low-density a-InGaZnO4 (ρ = 5.53 g/cm³), In atom (bonded to 6 O at 2.08 to 2.50 Å), defect-free, melt-quenched sample 6; r2SCAN (remark: such values missed their lab check, which had only other elements; a learned potential made the glass); C_Q(¹¹⁵In): 135 MHz; electric field gradient asymmetry parameter: 0.78